Ca3MgSc3Se8 (R-3m) by DFT (r2SCAN) → number of electrons in occupied 3d states per Sc atom 1.7, number of electrons in occupied 4p states per Se atom 5.1, occupied Se 4p band centre relative to EF -3.93 eV